Calculated properties

pair of bare Mo(110) and, as its reference, amorphous TiO₂ with 4.1 OH/nm², initial uptake of bis(cyclopentadienyl)dihydridomolybdenum with no inhibitor, precursor supplied at 10 Pa; transition-state theory on r²SCAN+rVV10 (no better than guessing on published processes) (remark: this method missed its lab check on sticking probabilities; first steps on ideal surfaces, not a film's selectivity; one patch of a glass that a learned potential made; the limits are for a further step that takes 1 s or no time; this approach missed its lab check on selectivity; uptake on Mo(110) may be too high); lower bound on log10(r_uptake on Mo(110) / r_uptake on TiO₂) at 150 °C 0.0; maximum log10 ratio of uptake rates, Mo(110) over TiO₂, at 150 °C (upper bound) 5.5